Calculated properties

Formula & Case & Functional & Remark & Δ_rE for separately adsorbed species [eV] \\
\hline
C–C scission step star-C4* → CCC* + C* on the Si-terminated (10-12) facet of TaSi2 & star-C4: three bare carbon atoms around a fourth & rev-vdW-DF2 & not checked against measurements; the surface itself rearranges & 0.28 \\